Calculated properties

1. HfTiZrPd (#99): SevenNet-0 (machine-learned potential) lowest ω_opt(Γ) (< 0 if imaginary) 64.87 1/cm
2. α-ThSi2-type LaSi2 (I41/amd): rev-vdW-DF2 lowest ω_opt(Γ) (< 0 if imaginary) 107.0 1/cm
3. ordered Hg0.4Zn0.6S0.2Se0.8 (#160), (11-20) in-plane biaxial strain of +3.6%, no out-of-plane cell relaxation: Stillinger-Weber (force field) lowest ω_opt(Γ) (< 0 if imaginary) 34.68 1/cm
4. LaAsO4 (#141): PBEsol lowest ω_opt(Γ) (< 0 if imaginary) 84.54 1/cm, one-third of the trace of the high-frequency dielectric tensor 3.667, direction-averaged n(0) 1.915, optical birefringence (extraordinary minus ordinary) 0.114